Simulation summary

MoOCl4 on Mo(321) with 10.8 preadsorbed NH per nm² (A = 1.11 nm²) was studied in rev-vdW-DF2 (remark: the layer rearranges into a higher form than its reference, and a lower one may exist; a pose with a barely broken bond is lower; an adsorbed state may be short-lived), where its shortest adsorbate-surface Mo-Mo bond length equals 2.62 angstrom, its minimum adsorbate–surface Cl–Mo distance equals 2.50 angstrom, its minimum adsorbate–surface O–Mo distance equals 2.06 angstrom, its maximum Mo–Cl bond distance in the adsorbate equals 2.69 angstrom and its r(Mo–O) within the adsorbate equals 2.03 angstrom.